Within PBEsol, FeAgNi (I4mm) is found to have a C12 of 92.11 GPa, a C13 of 141.8 GPa, a C33 of 203.7 GPa, a C44 of 90.80 GPa, a highest spin magnetic moment among all atomic sites of 2.716 μ_B and a ν_VRH of 0.334.
Within PBEsol, Al2PSb (R3m, #160) (uniaxial strain ∥ [0001]: +2.25%) is found to have a cell volume per atom of 24.9 Å^3/atom.
Zn5S2Te3 (I-4m2, #119) was studied in LDA, where its hole effective mass m_h* harmonically averaged over directions equals 0.231 m0.
Within PBEsol, Au2AgIn (P4/mmm) is found to have a transverse acoustic velocity v_T in polycrystalline form of 1.171 km/s and a Θ_D (elastic) of 151.5 K.
Within evGW0@PBEsol, YAuSSe (Cmm2, #35) is found to have a calculated smallest valence-to-conduction band gap at the same k-point of 1.059 eV.
Within r2SCAN+rVV10, CrCuTe4 (P2/m) (+1.5% biaxial strain in the (100) plane) is found to have a cell volume per atom of 26.6 Å^3/atom.
Within evGW0@r2SCAN, CaMg2Se3 (Immm) is found to have a calculated smallest valence-to-conduction band gap at the same k-point of 3.774 eV.
Ti4Co3Cu (Pmmm, #47) was studied in r2SCAN+rVV10 (remark: doubtful), where its cell volume per atom equals 13.5 Å^3/atom.
NbAgCo4 (F-43m) was studied in PBEsol, where its ρ equals 9.923 g cm⁻³, its average nearest-neighbor distance equals 2.480 angstrom, its a-axis lattice constant equals 6.636 angstrom and its average Co-site bond length (6 nearest neighbors) equals 2.346 angstrom.
Within OFR2, Ti2TaAl3 (Cmmm) is found to have a formation energy of -0.38 eV atom⁻¹.
Within rSCAN, B3 zinc(II) oxide (uniaxial strain ∥ [001]: -2.4%) is found to have an energy difference ΔE with respect to the unstrained lattice of 1.337 meV atom⁻¹ and an axial stress under uniaxial loading (tensile positive) of -1.330 GPa.
Within SCAN+rVV10, Sn2SeS3 (R-3m) is found to have a mixing energy relative to SnSe2 and SnS2 in the R-3m structure of 4.650 meV atom⁻¹.
Within optPBE-vdW, TaVMo2 (Cmmm, #65) is found to have a formation energy of -0.09 eV atom⁻¹.
Ca4BiSeSI (I-4m2, #119) was studied in r2SCAN+D4 (remark: doubtful: it includes the strain energy of another functional's geometry), where its mixing energy relative to Ca4BiSe2I and Ca4BiS2I in the I4/mmm structure equals -1.728 meV atom⁻¹.
TaNb2C (P6_3/mmc, #194) was studied in MACE-MPA-0 (machine-learned potential), where its formation energy equals -0.30 eV atom⁻¹.
Within PBEsol, K4H2ClBr (P2/m, #10) is found to have a calculated energy band gap of 3.51 eV.